According to PBEsol, ordered HgS0.5Se0.25Te0.25 [P3m1] (P3m1 order with 10% unlike pairs) has a density of 7.799 g cm⁻³, a ⟨d_NN⟩ of 2.609 Å, an a-axis lattice constant of 4.314 Å and a unit-cell edge length c of 28.34 Å.

At the PBEsol level, CsCl-type LiAg [Pm-3m] (-2% uniaxial strain along [110]) shows a density of 6.364 g cm⁻³, a ⟨d_NN⟩ of 2.681 Å, a shortest Ag–neighbor distance in the first coordination shell of 2.681 Å, a maximum first-shell bond length around silver of 2.700 Å and a mean lateral strain ε_lat of 0.853 %. In experiments on unstrained LiAg (CsCl type, Pm-3m), the density is 5.99 g/cm³.

At the PBEsol level, ScSn2NbO6 [P4/mmm] shows a density of 5.975 g cm⁻³, a ⟨d_NN⟩ of 2.126 Å, an a-axis lattice constant of 4.022 Å, a unit-cell edge length c of 8.098 Å and a mean bond length between the Sn site and its 12 nearest neighbours of 2.861 Å.

According to PBEsol, PtGeO2 [R-3m] has a density of 10.21 g cm⁻³, a ⟨d_NN⟩ of 2.033 Å, an a-axis lattice constant of 3.006 Å, a unit-cell edge length c of 18.69 Å and a mean bond length between the Ge site and its 6 nearest neighbours of 2.048 Å.

According to PBEsol, GeSi2 [P3m1] has a density of 3.395 g cm⁻³, a ⟨d_NN⟩ of 2.374 Å, an a-axis lattice constant of 3.902 Å, a unit-cell edge length c of 19.11 Å and a mean bond length between the Ge site and its 4 nearest neighbours of 2.412 Å.

According to r2SCAN, CaLaFeTiO6 [F-43m] has a density of 5.333 g cm⁻³, a ⟨d_NN⟩ of 2.096 Å, an a-axis lattice constant of 7.784 Å and a mean bond length between the Ca site and its 12 nearest neighbours of 2.752 Å.

At the PBEsol level, AgCrO2 [C2/m] shows a density of 6.916 g cm⁻³, a ⟨d_NN⟩ of 2.003 Å, an a-axis lattice constant of 4.982 Å, a b-axis lattice constant of 2.964 Å, a unit-cell edge length c of 6.430 Å and a lattice angle β of the conventional cell of 104.0 degrees. As measured, AgCrO2 (R-3m) has a density of 6850 kg/m³, or 6.85 g/cm³.

According to rev-vdW-DF2, GaN [P6_3/mmc] has a density of 4.434 g cm⁻³, a ⟨d_NN⟩ of 1.851 Å, an a-axis lattice constant of 3.206 Å and a mean bond length between the Ga site and its 3 nearest neighbours of 1.851 Å. In the lab, GaN (P63mc) shows a density of 6.15 g/cm³ (298 K).

At the PBEsol level, YLuO3 [P3m1] shows a density of 8.147 g cm⁻³, a ⟨d_NN⟩ of 2.223 Å, an a-axis lattice constant of 3.583 Å, a unit-cell edge length c of 5.717 Å and a mean bond length between the Y site and its 7 nearest neighbours of 2.338 Å.

According to PBE, NbMn2Al [Fm-3m] (spins alternating (111) planes) has a density of 7.164 g cm⁻³ and a ⟨d_NN⟩ of 2.586 Å.

At the r2SCAN+D3(BJ) level, PbI4 [P-43m] shows a density of 5.289 g cm⁻³, a ⟨d_NN⟩ of 2.799 Å, an a-axis lattice constant of 6.077 Å and a mean bond length between the Pb site and its 4 nearest neighbours of 2.799 Å.

At the PBEsol level, Ag2BaMgP2O8 [P-3m1] shows a density of 5.447 g cm⁻³, a ⟨d_NN⟩ of 1.791 Å, an a-axis lattice constant of 5.333 Å and a unit-cell edge length c of 7.022 Å.

According to PBE, V3AlO6 [R3] has a density of 2.293 g cm⁻³, a ⟨d_NN⟩ of 1.746 Å, an a-axis lattice constant of 5.888 Å, a unit-cell edge length c of 19.95 Å and a mean bond length between the Al site and its 3 nearest neighbours of 1.792 Å.

According to PBE, TaMnCoAl [F-43m] has a density of 10.20 g cm⁻³, a ⟨d_NN⟩ of 2.572 Å, an a-axis lattice constant of 5.940 Å and a mean bond length between the Ta site and its 8 nearest neighbours of 2.572 Å.

According to PBEsol, BiAuPdSn [P3m1] has a density of 11.71 g cm⁻³, a ⟨d_NN⟩ of 2.765 Å, an a-axis lattice constant of 4.298 Å, a unit-cell edge length c of 5.590 Å and a mean bond length between the Bi site and its 6 nearest neighbours of 2.866 Å.

At the PBEsol level, Mn2Co4GaPb [R-3m] shows a density of 10.44 g cm⁻³, a ⟨d_NN⟩ of 2.415 Å, an a-axis lattice constant of 4.101 Å, a unit-cell edge length c of 20.39 Å and a mean bond length between the Pb site and its 8 nearest neighbours of 2.582 Å.

According to LDA, ordered InP0.25As0.25Sb0.5 [Ama2] has a density of 5.648 g cm⁻³, a ⟨d_NN⟩ of 2.607 Å, an a-axis lattice constant of 8.777 Å, a b-axis lattice constant of 8.780 Å and a unit-cell edge length c of 12.34 Å.

According to r2SCAN, ordered In1.5Al0.5NAs [Cmm2] has a density of 5.773 g cm⁻³, a ⟨d_NN⟩ of 2.185 Å, an a-axis lattice constant of 7.498 Å, a b-axis lattice constant of 7.796 Å, a unit-cell edge length c of 5.406 Å and a mean bond length between the As site and its 4 nearest neighbours of 2.528 Å.

According to PBE+D3(BJ), W3NbS4Se4 [P-6m2] has a density of 7.980 g cm⁻³, a ⟨d_NN⟩ of 2.487 Å, an a-axis lattice constant of 3.244 Å, a unit-cell edge length c of 24.86 Å and a mean bond length between the Nb site and its 6 nearest neighbours of 2.563 Å.

According to PBEsol, AgAuO [Cmme] has a density of 10.39 g cm⁻³, a ⟨d_NN⟩ of 2.034 Å, an a-axis lattice constant of 6.367 Å, a b-axis lattice constant of 7.595 Å, a unit-cell edge length c of 4.241 Å and a mean bond length between the Au site and its 2 nearest neighbours of 1.999 Å.

According to PBE, ordered Ru2Ge0.5Si0.5 [P-6m2] has a density of 10.10 g cm⁻³, a ⟨d_NN⟩ of 2.507 Å, an a-axis lattice constant of 4.253 Å, a unit-cell edge length c of 5.301 Å and an average first-shell bond length around the Ru site of 2.715 Å.

According to rVV10, 1T-NbSe2 has a density of 6.129 g cm⁻³, a ⟨d_NN⟩ of 2.641 Å, an a-axis lattice constant of 3.524 Å, a unit-cell edge length c of 6.318 Å and a mean bond length between the Nb site and its 6 nearest neighbours of 2.641 Å. In experiments on NbSe2 (P-3m1), a = 3.53, c = 6.29 Å (CdI2 type, listed with 1050 C). In experiments on NbSe2 (hexagonal, P63/mmc), the density is 6.3 g/cm³ (298 K).

At the PBE level, ordered NaAuTe0.5Se0.5 [Amm2] shows a density of 6.829 g cm⁻³, a ⟨d_NN⟩ of 2.789 Å, an a-axis lattice constant of 8.537 Å, a b-axis lattice constant of 4.656 Å, a unit-cell edge length c of 7.910 Å and a mean bond length between the Na site and its 2 nearest neighbours of 3.215 Å.

According to PBEsol, Fe4Co3Ni [Cmmm] (-1.5% biaxial strain in the (001) plane) has a density of 8.752 g cm⁻³, a ⟨d_NN⟩ of 2.392 Å and a shortest Fe–neighbor distance in the first coordination shell of 2.386 Å.